Calculations on MoCrB₂ in Amm2 with DFT (r2SCAN) yield a mass density of 7.537 g/cc, an average nearest-neighbor distance of 2.022 Å, an average distance d_avg from Cr to the 7 nearest atoms of 2.259 Å and an average distance d_avg from Mo to the 7 nearest atoms of 2.292 Å.

With HSE06+D3, we obtain for a two-dimensional (2D) nanosheet of Mo₂Se₃Te in P2/m (1-layer slab) a cleaving energy of 0.3 J/m².

With hybrid DFT (HSE06), we obtain for a neutral aluminum vacancy (VAl) (next to 4 Al, 4 Cu and 4 Pt) in Al₃Cu₂Pt₃ in P4mm (32-atom supercell) a D(E) averaged from about 0.4 eV below to about 0.4 eV above EF of 0.292 states/eV per atom.

Calculations on TiSnS2Se2 in P-3m1 with r2SCAN+D3(BJ) yield a unit-cell parameter a of 3.639 Å and a lattice parameter c of 11.90 Å.

With PET-OMat-S (machine-learned potential), we obtain for MoTi₅Si₄ in P4/m a Voigt–Reuss–Hill shear modulus of 107.9 GPa, a Young's modulus (Voigt–Reuss–Hill average) of 262.9 GPa, a C11 of 316.4 GPa, a C12 of 92.06 GPa, a C13 of 92.32 GPa and a C33 of 228.3 GPa.

Calculations on the (010) surface of InGa3AlSb5 in Cm (8.8 Å film) with GAM yield a VBM depth below vacuum of 4.5 eV.

Calculations on a neutral gallium vacancy (VGa) in GaIr₂ in P2/m (24-atom supercell) with DFT (PBEsol) yield a D(E) averaged from about 0.4 eV below to about 0.4 eV above EF of 0.724 states/eV per atom.

Calculations on I substituting for Se (site 3 of 3) in NbMo3S2Se6 in P-6m2 (1 in 18) with rVV10 yield a D(E) averaged from about 0.4 eV below to about 0.4 eV above EF of 0.372 states/eV per atom.

Calculations on Hg₄CdS₂Se₃ in Imm2 with DFT (PBEsol) yield a softest optical mode frequency at q = 0 (negative if unstable) of 18.55 cm⁻¹.

With DFT (r2SCAN), we obtain for a two-dimensional (2D) nanosheet of ReMo₄S₉Te in Cm (2 ML) (remark: doubtful) a workfunction of 4.0 eV.

Calculations on the (100) facet of ruthenium monoboride (RuB) in Immm (film thickness 5.8 Å) with DFT (PBEsol) yield a workfunction of 4.8 eV.

Calculations on CdTlF₂Br in P4mm with EV93 yield a calculated band gap Eg of 3.1 eV.

With hybrid DFT (HSE06), we obtain for ZnSr₃Hg₄O₈ in R3̄m an energy relative to the composition-weighted average of HgZnO₂ and HgSrO₂ in their R3̄m forms of 58.28 meV per atom.

With DFT (PBEsol), we obtain for cubic CdMn₇O₁₂ a D(E) averaged from about 0.4 eV below to about 0.4 eV above EF of 0.353 states/eV per atom, a spin polarisation near the Fermi level of -2.08 % and a largest local spin magnetic moment μ_spin of 3.401 Bohr magnetons.

Calculations on the (100) facet of IrBa₃O₇ in P4/mbm (film thickness 7.8 Å) with DFT (r2SCAN) yield a surface energy of 0.3 J/m².

With DFT (PBEsol), we obtain for Ga₂In₅AsSb₆ in Cm a Voigt–Reuss–Hill shear modulus of 22.94 GPa, a Young's modulus (Voigt–Reuss–Hill average) of 58.92 GPa, a ν_VRH of 0.284 and a Vickers hardness (empirical model) of 3.463 GPa.

With PET-MAD-S 1.6 (machine-learned potential), we obtain for a neutral copper vacancy (VCu) (site 3 of 4) in Sn₃Cu₈Sc in P3m1 (36-atom cell, μi = μi(pure element)) a ΔEf of 0.8 eV.

Calculations on LaPtGe3 in I4mm with DFT (r2SCAN) yield a cell volume per atom of 20 A^3/atom.

Calculations on the (11-20) surface of CoNiCu6 in R3m (3.7 Å film) with DFT (PBEsol) yield a surface energy of 2.1 J/m².

With DFT (PBEsol), we obtain for a neutral carbon vacancy (VC) (next to 5 Ta and 1 Zr) in Ta₃ZrC₄ in I4/mmm (40-atom supercell) a D(E) averaged from about 0.4 eV below to about 0.4 eV above EF of 0.302 states/eV per atom.

With r2SCAN+SOC, we obtain for nitrogen replacing sulfur (NS) in Cu₂GeS₂Te in Imm2 (1 of 10 replaced) (remark: doubtful: it includes the strain energy of another functional's geometry) a ΔE_sub of 2.2 eV.

With DFT (PBEsol), we obtain for a neutral iodine self-interstitial (Iᵢ) in Cu₂BeI₄ in I4̄2m (35-atom supercell) (remark: doubtful) a net spin magnetic moment per cell of 0.333 Bohr magnetons and a largest local spin magnetic moment μ_spin of 0.058 Bohr magnetons.

Calculations on Al₇Cu₂Ni₃Pt₂ in Amm2 with DFT (LDA) yield a D(E) averaged from about 0.4 eV below to about 0.4 eV above EF of 0.268 states/eV per atom.

With DFT (PBEsol), we obtain for a neutral K antisite on the Rb site in AgKRbP in #11 (32-atom cell, from the pure elements) a ΔEf of 0.0 eV.